crystal & space group & case & theory & remark & result \\
\hline
w-AlN & - & v_{N}-Ga_{Al} complex, net spin 1 μB at charge 0 and 0 μB at charge -1, in a metastable form at charge 0 & HISS & - & mass-weighted displacement ΔQ between the charge states (0/-1) 1.58 amu^½ Å; largest displacement of an atom between the charge states (0/-1) 0.12 Å \\
β-Ga₂O₃ & C2/m & Hᵢ-S_{O} complex, on the O site with 3 Ga neighbours at a mean 1.91 Å, net spin 0 μB at charge +3 and 1 μB at charge +2 & HISS & one charge is never the lowest (negative U); the pair isn't bound at some charges & mass-weighted displacement ΔQ between the charge states (+3/+2) 6.13 amu^½ Å; largest displacement of an atom between the charge states (+3/+2) 0.87 Å \\
ordered Hf₀.₅Zr₀.₅O₂ & Pc & Hᵢ-v_{O} complex, on the O site with 2 Hf + 2 Zr neighbours at a mean 2.19 Å, net spin 0 μB at charge -1 and 1 μB at charge -2, in a metastable form at charge -2 & hybrid DFT (HSE06) & - & mass-weighted displacement ΔQ between the charge states (-1/-2) 2.55 amu^½ Å; largest displacement of an atom between the charge states (-1/-2) 0.30 Å \\
α-quartz SiO2 & P3221 & P on Si's site next to a vacancy of Si, net spin 1 μB at charge -2 and 0 μB at charge -3, in a metastable form at charge -2 & DD-r²SCAN & one charge is never the lowest (negative U); an unsure charge correction & mass-weighted displacement ΔQ between the charge states (-2/-3) 3.89 amu^½ Å; largest displacement of an atom between the charge states (-2/-3) 0.32 Å \\
zinc-blende CdTe & - & Ni_{Cd} defect, net spin 2 μB at charge 0 and 1 μB at charge -1 & HISS & - & mass-weighted displacement ΔQ between the charge states (0/-1) 3.23 amu^½ Å; largest displacement of an atom between the charge states (0/-1) 0.10 Å \\
diamond (C) & - & Hᵢ-S_{C} complex, net spin 0 μB at charge +1 and 1 μB at charge 0 & HISS & - & mass-weighted displacement ΔQ between the charge states (+1/0) 1.03 amu^½ Å; largest displacement of an atom between the charge states (+1/0) 0.13 Å \\
diamond cubic Si & - & Niᵢ-As_{Si} complex, net spin 0 μB at charge +1 and 1 μB at charge 0 & hybrid DFT (HSE06) & the pair isn't bound at some charges; depends on the cell's size & mass-weighted displacement ΔQ between the charge states (+1/0) 0.48 amu^½ Å; largest displacement of an atom between the charge states (+1/0) 0.05 Å \\
4H-SiC & - & Si_{C}-Mg_{Si} complex, on the quasi-cubic site of C and the quasi-cubic site of Si, net spin 2 μB at charge +2 and 1 μB at charge +1, in a metastable form at charge +1 & hybrid DFT (HSE06) & one charge is never the lowest (negative U); it has rearranged away from the named sites & mass-weighted displacement ΔQ between the charge states (+2/+1) 1.04 amu^½ Å; largest displacement of an atom between the charge states (+2/+1) 0.09 Å \\
extra hydrogen atom in an interstitial position near the boundary between Al₂O₃ (amorphous) and In₂O₃(001) (bixbyite) & - & 1.3 Å into the bixbyite In2O3 from interface 2, bonded to 1 O at charge +1, bonded to 1 In at charge -1 & hybrid DFT (HSE06) & one site in one model; one charge is only metastable; its depth differs with its charge; this method missed its lab check; includes rebonding & mass-weighted displacement ΔQ between the charge states (+1/-1) 7.0 amu^½ Å \\
Ga1 In1 O4 Zn1 & P2/m & Oᵢ-Al_{Ga} complex, with its cations ordered, net spin 1 μB at charge +1 and 0 μB at charge 0 & DD-r²SCAN & - & mass-weighted displacement ΔQ between the charge states (+1/0) 3.07 amu^½ Å; largest displacement of an atom between the charge states (+1/0) 0.14 Å \\
zinc-blende GaAs & - & Moᵢ defect, net spin 2 μB at charge +2 and 1 μB at charge +1 & HISS & - & mass-weighted displacement ΔQ between the charge states (+2/+1) 2.43 amu^½ Å; largest displacement of an atom between the charge states (+2/+1) 0.11 Å \\
anatase TiO₂ & - & Co_{Ti} defect, net spin 4 μB at charge -1 and 3 μB at charge -2 & DD-r²SCAN & - & mass-weighted displacement ΔQ between the charge states (-1/-2) 1.37 amu^½ Å; largest displacement of an atom between the charge states (-1/-2) 0.14 Å \\